Relaxed structures from a DFT study of Mn on Al's site at the Al core of the 90° Shockley partial in AlAs (F-43m)

They can include metastable forms and reference structures, such as a clean host or a free molecule. Learned potentials proposed many of the starting structures, and made any amorphous part.

The defect in the dipole's cell (Al287As288Mn, charge -2, net moment 4 μB), relaxed in r2SCAN:
576
Lattice="19.6482 -19.728 0.0167 22.0094 19.728 -0.0284 0 0 16.0645" pbc="T T T"
As 20.464 -16.856 0.028
Al 22.756 -16.024 0.024
As 15.685 -13.569 0.024
As 22.645 -13.563 0.014
Al 18.006 -12.744 0.022
As 10.991 -10.284 0.027
As 17.979 -10.275 0.016
Al 20.301 -9.452 0.012
Al 13.323 -9.445 0.007
As 20.339 -6.988 0.01
Al 15.708 -6.158 0.006
Al 22.661 -6.156 0.005
Al 29.524 -6.223 0.009
Al 8.622 -6.139 0.02
As 36.268 -3.75 0.003
As 8.547 -3.671 0.025
As 22.79 -3.694 0.001
Al 3.843 -2.868 0.025
Al 18.196 -2.874 0.004
As 38.262 -0.423 -0.006
Al 35.896 0.346 0.011
Al 1.185 0.419 0.031
Al 20.867 0.424 -0.006
As 35.482 2.817 0.019
As 7.657 2.901 0.01
As 21.177 2.877 -0.003
As 14.339 3.032 -0.008
Al 30.658 3.614 0.033
Al 23.522 3.708 -0.003
Al 37.796 3.686 0.009
Al 16.66 3.755 0.002
As 30.655 6.106 0.011
As 16.736 6.197 0.003
As 23.631 6.17 -0.001
Al 32.997 6.946 0.008
Al 19.04 7.01 0
Al 25.971 6.976 0.003
As 26.002 9.446 0.001
As 12.158 9.452 -0.01
As 19.061 9.462 0.003
Al 14.467 10.237 0.005
Al 21.367 10.288 -0.001
Al 28.332 10.267 0.008
As 14.439 12.667 0.021
As 21.331 12.745 0
As 28.31 12.74 -0.001
Al 16.715 13.535 -0.004
Al 23.64 13.568 -0.003
As 23.542 16.028 -0.005
Al 18.882 16.848 -0.007
Al 31.867 -3.016 0.094
As 3.543 -0.411 0.057
Al 8.063 0.451 0.08
Al 14.005 0.636 0.189
As 32.268 -0.644 0.356
Al 11.535 0.651 1.631
As 12.265 -3.626 1.903
As 16.992 -16.853 2.037
Al 19.296 -16.024 2.034
As 19.183 -13.562 2.027
As 26.07 -13.509 2.002
Al 14.479 -12.78 2.032
Al 21.489 -12.737 2.021
As 14.478 -10.289 2.022
As 21.455 -10.277 2.018
As 28.335 -10.248 2.006
Al 16.811 -9.457 2.025
Al 30.652 -9.486 2.012
Al 9.828 -9.427 2.038
Al 23.761 -9.441 2.014
As 30.64 -7.063 2.012
As 16.852 -6.981 2.025
As 23.789 -6.986 2.011
As 9.841 -6.928 2.029
Al 19.192 -6.162 2.018
Al 26.101 -6.161 2.006
Al 12.193 -6.109 1.974
As 5.054 -3.675 2.042
As 19.322 -3.697 2.019
As 26.202 -3.706 2.003
Al 14.682 -2.851 1.995
Al 21.669 -2.859 2.006
Al 28.525 -2.902 2.006
Al 35.15 -2.918 2.027
As 34.746 -0.52 1.965
As 22.007 -0.408 1.99
As 28.83 -0.449 1.972
Al 17.484 0.424 2.015
Al 24.388 0.417 1.955
Al 39.353 0.416 2.005
As 4.244 2.872 2.017
As 17.744 2.877 2.008
As 24.691 2.872 1.989
As 10.962 2.997 1.967
Al 34.215 3.55 2.026
Al 27.077 3.649 2
Al 20.06 3.713 2.007
Al 6.493 3.776 1.985
Al 13.24 3.828 2.015
As 27.143 6.131 2.001
As 34.158 6.064 2.011
As 20.169 6.172 2.008
As 13.296 6.254 2.012
Al 29.493 6.937 2.031
Al 8.709 7.05 1.979
Al 15.608 7.009 2.015
Al 22.487 7 2.008
As 15.614 9.446 2.017
As 29.514 9.431 2.014
As 22.522 9.462 2.009
Al 17.908 10.28 2.011
Al 24.843 10.285 2.009
As 17.865 12.729 2.011
As 24.819 12.751 2.008
Al 20.157 13.562 2.006
Al 27.14 13.585 2.011
As 20.048 16.015 2.002
Al 22.335 16.851 1.997
As 22.045 19.308 1.988
Al 32.944 -6.288 2.06
As 32.923 -3.88 2.103
Al 7.377 -2.798 2.063
As 15.169 -0.421 2.059
Al 4.686 0.429 2.065
As 31.781 2.784 2.07
As 7.073 -0.34 2.167
Al 31.171 0.375 2.199
As 11.842 -0.43 3.806
As 20.453 -16.855 4.044
Al 22.745 -16.021 4.041
As 15.688 -13.575 4.036
As 22.636 -13.564 4.032
Al 18.007 -12.747 4.034
Al 24.927 -12.725 4.025
As 10.992 -10.297 4.039
As 17.982 -10.28 4.029
As 24.889 -10.276 4.022
Al 20.302 -9.455 4.026
Al 27.189 -9.455 4.015
Al 13.317 -9.432 4.027
As 20.34 -6.993 4.022
As 27.19 -7.022 4.016
As 13.341 -6.938 4.011
Al 29.502 -6.262 4.016
Al 22.658 -6.156 4.018
Al 15.693 -6.136 4.032
Al 8.685 -6.035 4.041
As 29.514 -3.847 4.014
As 15.794 -3.661 4.042
As 22.781 -3.698 4.013
As 36.277 -3.743 4.048
As 8.716 -3.511 4.047
Al 3.801 -2.877 4.035
Al 18.177 -2.86 4.024
Al 25.108 -2.864 4.013
Al 11.189 -2.811 3.958
As 3.47 -0.422 4.016
As 25.42 -0.416 3.997
As 38.246 -0.417 4.01
Al 1.141 0.418 4.021
Al 20.878 0.422 4.011
Al 27.788 0.355 4.038
Al 35.862 0.37 3.958
As 28.214 2.819 4.028
As 35.477 2.833 4.027
As 14.33 2.882 3.992
As 21.195 2.876 4.007
As 7.565 3.024 4.015
Al 16.631 3.707 4.02
Al 23.539 3.701 4.001
Al 37.796 3.683 4.013
Al 9.851 3.826 4.007
As 16.723 6.161 4.02
As 23.646 6.169 4.007
As 9.858 6.26 3.976
Al 32.993 6.931 4.021
Al 12.157 7.044 4.017
Al 19.028 6.991 4.018
Al 25.984 6.985 4.007
As 19.051 9.447 4.017
As 12.153 9.471 4.012
As 26.023 9.462 4.01
Al 14.468 10.238 4.03
Al 21.356 10.278 4.016
Al 28.357 10.299 4.017
As 14.447 12.664 4.048
As 21.316 12.735 4.015
As 28.364 12.791 4.012
Al 16.717 13.542 4.027
Al 23.623 13.558 4.012
As 23.51 16.015 4.009
Al 18.886 16.856 4.013
Al 31.791 -3.04 4.097
As 18.519 -0.41 4.059
Al 14.11 0.421 4.094
Al 30.631 3.584 4.089
As 30.651 6.084 4.054
As 31.583 -0.644 4.329
Al 8.054 0.628 4.264
Al 10.353 0.628 5.408
As 28.991 -0.52 5.946
As 19.174 -13.566 6.047
As 26.065 -13.516 6.046
Al 14.509 -12.751 6.045
Al 21.481 -12.742 6.042
As 14.492 -10.274 6.031
As 21.446 -10.281 6.037
As 28.337 -10.254 6.02
Al 16.821 -9.452 6.036
Al 30.648 -9.472 6.034
Al 9.83 -9.433 6.045
Al 23.752 -9.445 6.029
As 16.861 -6.984 6.03
As 23.776 -6.992 6.029
As 30.639 -7.046 6.033
As 9.842 -6.934 6.043
Al 19.195 -6.164 6.029
Al 26.087 -6.173 6.025
Al 12.188 -6.092 6.035
As 5.016 -3.713 6.032
As 19.32 -3.704 6.025
As 26.177 -3.729 6.022
As 12.251 -3.599 6.042
Al 21.661 -2.866 6.019
Al 28.483 -2.89 6.005
Al 35.123 -2.895 6.049
Al 7.322 -2.822 6.034
As 21.972 -0.415 6.02
As 34.891 -0.438 6.025
Al 24.308 0.426 5.999
Al 39.354 0.417 6.024
As 4.221 2.874 6.039
As 17.746 2.868 6.026
As 24.667 2.878 6.017
As 10.988 2.951 5.961
Al 20.063 3.7 6.018
Al 27.042 3.684 6.014
Al 6.482 3.766 6.044
Al 13.27 3.755 6.005
As 34.197 6.132 6.031
As 13.294 6.199 6.006
As 20.171 6.162 6.021
As 27.128 6.156 6.022
Al 8.71 7.037 5.992
Al 15.598 6.996 6.029
Al 22.489 6.988 6.016
Al 29.481 6.952 6.043
As 15.61 9.437 6.038
As 29.511 9.441 6.029
As 22.519 9.45 6.02
Al 17.907 10.27 6.027
Al 24.839 10.268 6.018
As 17.868 12.718 6.031
As 24.804 12.731 6.016
Al 20.157 13.563 6.025
Al 27.122 13.557 6.013
As 20.049 16.019 6.023
Al 22.335 16.854 6.02
As 22.062 19.315 6.02
As 16.975 -16.854 6.058
Al 19.283 -16.029 6.054
Al 32.945 -6.265 6.069
As 32.906 -3.846 6.101
Al 14.659 -2.807 6.073
As 6.757 -0.418 6.077
Al 4.487 0.414 6.064
Al 17.378 0.422 6.083
As 31.936 2.805 6.095
Al 34.279 3.652 6.05
As 15.005 -0.36 6.209
Al 32.549 0.391 6.25
As 10.197 -0.433 7.653
Al 10.836 -2.809 7.947
Al 27.792 0.369 7.87
Al 24.922 -12.702 8.045
As 17.976 -10.278 8.05
As 24.892 -10.257 8.04
Al 13.32 -9.456 8.042
Al 20.297 -9.454 8.046
Al 27.198 -9.45 8.029
As 13.363 -6.977 8.02
As 20.329 -6.991 8.043
As 27.205 -7.01 8.031
Al 15.708 -6.161 8.042
Al 22.649 -6.159 8.036
Al 29.514 -6.226 8.038
As 29.538 -3.796 8.019
As 8.522 -3.692 8.047
As 15.835 -3.699 8.042
As 22.763 -3.7 8.034
Al 18.194 -2.875 8.041
Al 25.087 -2.859 8.015
As 25.41 -0.412 7.997
As 38.279 -0.423 8.046
Al 7.925 0.401 8.039
Al 20.864 0.423 8.028
As 28.206 2.827 8.006
As 7.637 2.876 8.01
As 21.181 2.874 8.034
As 14.412 3.023 8.025
Al 23.522 3.703 8.026
Al 37.794 3.686 8.046
Al 9.878 3.798 7.961
Al 16.693 3.772 8.034
As 30.646 6.078 8.046
As 9.854 6.234 7.987
As 16.756 6.21 8.035
As 23.631 6.166 8.031
Al 32.986 6.93 8.039
Al 12.161 7.012 8.011
Al 19.054 7.017 8.031
Al 25.968 6.975 8.032
As 12.156 9.444 8.012
As 25.998 9.443 8.032
As 19.066 9.466 8.034
Al 14.46 10.248 8.044
Al 21.37 10.287 8.029
Al 28.329 10.258 8.038
As 21.328 12.742 8.03
As 28.3 12.727 8.027
Al 16.712 13.538 8.035
Al 23.634 13.561 8.027
As 23.526 16.019 8.025
Al 18.88 16.847 8.034
As 20.45 -16.857 8.065
Al 22.739 -16.024 8.062
As 15.684 -13.572 8.06
As 22.637 -13.563 8.052
Al 18.004 -12.745 8.057
As 10.987 -10.297 8.057
Al 8.611 -6.152 8.051
As 36.265 -3.748 8.053
Al 31.832 -3.02 8.13
Al 3.822 -2.876 8.052
As 3.482 -0.424 8.116
As 18.536 -0.428 8.053
Al 1.147 0.415 8.078
Al 35.917 0.35 8.083
As 35.482 2.818 8.058
Al 30.623 3.573 8.069
As 14.43 12.684 8.071
Al 13.963 0.628 8.273
As 32.148 -0.639 8.408
Al 11.618 0.637 9.309
As 12.245 -3.598 9.905
As 28.715 -0.464 9.949
As 10.976 2.955 9.945
As 26.078 -13.533 10.034
As 28.34 -10.265 10.03
Al 30.656 -9.5 10.035
Al 23.755 -9.446 10.05
As 30.646 -7.077 10.03
As 23.778 -6.992 10.044
Al 26.088 -6.174 10.035
Al 12.186 -6.086 9.993
As 26.167 -3.721 10.025
Al 21.649 -2.864 10.043
Al 28.48 -2.922 10.015
Al 14.675 -2.827 10.028
As 34.702 -0.497 10.003
As 21.951 -0.411 10.048
Al 24.298 0.429 10.004
As 4.25 2.869 10.046
As 17.747 2.868 10.048
As 24.67 2.877 10.035
Al 6.512 3.747 10.002
Al 20.057 3.706 10.047
Al 27.055 3.664 10.025
Al 13.235 3.824 9.998
As 27.133 6.141 10.039
As 34.147 6.052 10.044
As 20.17 6.166 10.042
As 13.298 6.253 10.034
Al 8.719 7.029 9.998
Al 15.608 7.009 10.04
Al 22.486 6.996 10.04
As 15.616 9.447 10.047
As 29.512 9.427 10.045
As 22.52 9.458 10.04
Al 17.91 10.278 10.042
Al 24.84 10.28 10.04
As 17.869 12.726 10.044
As 24.812 12.745 10.039
Al 20.161 13.559 10.04
Al 27.132 13.573 10.038
As 20.053 16.012 10.037
Al 22.339 16.848 10.034
As 16.995 -16.854 10.075
Al 19.297 -16.025 10.074
As 19.181 -13.563 10.063
Al 14.471 -12.788 10.066
Al 21.487 -12.74 10.059
As 14.472 -10.298 10.057
As 21.45 -10.28 10.052
Al 16.806 -9.462 10.059
Al 9.827 -9.432 10.066
As 16.847 -6.989 10.061
As 9.841 -6.935 10.054
Al 32.933 -6.252 10.108
Al 19.184 -6.168 10.053
As 5.037 -3.688 10.065
As 19.308 -3.704 10.06
Al 35.142 -2.888 10.066
Al 7.36 -2.832 10.084
As 15.178 -0.417 10.133
Al 4.661 0.424 10.098
Al 17.474 0.411 10.084
Al 39.369 0.417 10.054
As 31.759 2.745 10.117
Al 34.206 3.534 10.061
Al 29.488 6.933 10.058
As 22.055 19.305 10.052
As 32.896 -3.825 10.168
As 7.04 -0.376 10.173
Al 31.017 0.358 10.276
As 11.55 -0.368 11.607
Al 27.678 0.392 11.948
Al 27.19 -9.481 12.041
As 27.18 -7.048 12.041
As 13.332 -6.928 12.034
Al 29.499 -6.323 12.035
As 29.482 -3.914 12.003
As 22.767 -3.704 12.047
Al 25.089 -2.875 12.034
Al 11.15 -2.772 11.952
As 25.357 -0.421 12.03
As 38.257 -0.419 12.048
Al 35.885 0.375 11.954
As 14.282 2.881 12.008
As 7.622 2.99 12.03
Al 16.595 3.693 12.039
Al 23.526 3.709 12.043
Al 37.802 3.688 12.046
Al 9.907 3.797 11.995
As 16.714 6.15 12.046
As 9.867 6.24 11.996
As 23.639 6.174 12.047
Al 12.16 7.042 12.037
Al 19.02 6.984 12.046
Al 25.977 6.989 12.044
As 19.052 9.441 12.048
As 12.154 9.47 12.042
As 26.019 9.464 12.046
Al 21.357 10.275 12.048
Al 28.352 10.296 12.047
As 21.322 12.734 12.048
As 28.357 12.786 12.041
Al 23.628 13.558 12.046
As 23.522 16.017 12.044
Al 18.893 16.854 12.045
As 20.468 -16.855 12.081
Al 22.763 -16.026 12.075
As 15.688 -13.572 12.07
As 22.642 -13.57 12.065
Al 18.007 -12.747 12.068
Al 24.937 -12.742 12.055
As 10.989 -10.296 12.07
As 17.98 -10.282 12.062
As 24.889 -10.292 12.053
Al 20.299 -9.458 12.059
Al 13.311 -9.424 12.055
As 20.335 -6.997 12.056
Al 22.652 -6.162 12.05
Al 8.679 -6.053 12.064
Al 15.688 -6.136 12.066
As 15.782 -3.665 12.075
As 36.281 -3.741 12.07
As 8.705 -3.542 12.061
Al 3.816 -2.878 12.071
Al 18.165 -2.863 12.065
As 3.516 -0.42 12.086
As 18.518 -0.415 12.122
Al 1.173 0.419 12.074
Al 13.902 0.425 12.051
Al 20.865 0.424 12.079
As 28.201 2.827 12.054
As 35.485 2.836 12.056
As 21.184 2.876 12.055
Al 30.629 3.594 12.118
As 30.645 6.089 12.086
Al 32.991 6.932 12.051
Al 14.469 10.238 12.056
As 14.449 12.665 12.074
Al 16.721 13.542 12.056
Al 31.714 -3.042 12.173
Al 8.151 0.596 12.164
As 31.193 -0.624 12.596
Mn 10.465 0.577 13.555
As 28.925 -0.617 13.791
As 26.156 -3.75 14.043
Al 28.479 -3.029 14.009
As 34.873 -0.442 13.995
As 10.957 2.976 14.014
Al 27.037 3.687 14.044
Al 13.221 3.778 14.008
As 13.292 6.217 14.04
Al 8.728 7.025 14.017
Al 27.136 13.571 14.047
As 16.983 -16.852 14.088
Al 19.293 -16.029 14.086
As 19.177 -13.566 14.078
As 26.085 -13.533 14.071
Al 14.513 -12.741 14.076
Al 21.485 -12.745 14.073
As 14.492 -10.264 14.06
As 21.447 -10.284 14.068
As 28.342 -10.265 14.05
Al 23.753 -9.453 14.057
Al 30.652 -9.481 14.068
Al 9.83 -9.43 14.078
Al 16.822 -9.45 14.069
As 30.64 -7.053 14.067
As 16.862 -6.983 14.061
As 23.773 -7.001 14.058
As 9.84 -6.932 14.073
Al 32.946 -6.275 14.092
Al 19.197 -6.165 14.064
Al 26.085 -6.199 14.052
Al 12.18 -6.077 14.054
As 32.905 -3.852 14.121
As 5.045 -3.691 14.069
As 19.324 -3.706 14.059
As 12.221 -3.579 14.051
Al 21.666 -2.867 14.06
Al 35.123 -2.901 14.063
Al 7.368 -2.828 14.06
Al 14.628 -2.821 14.096
As 6.97 -0.382 14.117
As 21.994 -0.417 14.071
Al 4.62 0.425 14.094
Al 17.322 0.426 14.098
Al 24.325 0.434 14.055
Al 39.365 0.421 14.056
As 31.951 2.83 14.121
As 4.261 2.874 14.068
As 17.71 2.868 14.055
As 24.667 2.884 14.054
Al 6.529 3.746 14.069
Al 20.04 3.7 14.054
Al 34.295 3.667 14.077
As 34.201 6.144 14.062
As 20.161 6.163 14.056
As 27.129 6.158 14.056
Al 15.598 6.996 14.052
Al 22.482 6.992 14.053
Al 29.479 6.963 14.075
As 15.615 9.434 14.062
As 29.509 9.449 14.061
As 22.519 9.455 14.055
Al 17.909 10.269 14.056
Al 24.841 10.276 14.054
As 17.874 12.717 14.058
As 24.815 12.742 14.052
Al 20.163 13.563 14.056
As 20.06 16.019 14.054
Al 22.346 16.855 14.054
As 22.074 19.315 14.057
As 14.9 -0.356 14.167
Al 32.566 0.42 14.296
As 10.405 -0.424 15.876
As 13.36 -6.964 16.045
Al 10.88 -2.834 16.029
As 25.546 -0.415 15.989
Al 27.961 0.392 15.95
As 28.249 2.845 16.021
Al 9.89 3.832 16.003
As 9.856 6.26 16.042
Al 24.93 -12.702 16.064
As 24.897 -10.256 16.066
Al 27.204 -9.448 16.058
As 27.212 -7.006 16.063
As 29.561 -3.784 16.056
As 15.832 -3.692 16.062
Al 25.124 -2.859 16.056
As 18.526 -0.424 16.055
Al 12.164 7.022 16.05
